DFT results

crystal	symmetry	theory	magnetic moment [Bohr magnetons per atom]
La₁₅Pt₄₄B₁₆	P4/mmm, #123	r²SCAN	0.0
SrLaAlVO6	I-4	HSE06	0.0